Computed values

bare W(110) vs. β-Si₃N₄(0001) (6.0 nm⁻² OH, 6.0 nm⁻² NH), initial uptake of tetrakis(dimethylamido)hafnium after the inhibitor acetylacetone (enol) (100 Pa; a layer with a one-molecule gap in each cell wherever it stays), under 10 Pa of precursor; transition-state theory on r2SCAN+rVV10 (no better than guessing on published processes) (remark: this method missed its lab check on sticking probabilities; first steps on ideal surfaces, not a film's selectivity; the slab has a lower form; this approach missed its lab check on selectivity; uptake on W(110) is rough); log10 of the uptake rate on W(110) over that on hydroxylated Si₃N₄ at 150 °C: -3.4; log10 of the uptake rate on W(110) over that on hydroxylated Si₃N₄ at 250 °C: -4.8; log10 of the uptake rate on W(110) over that on hydroxylated Si₃N₄ at 350 °C: -5.6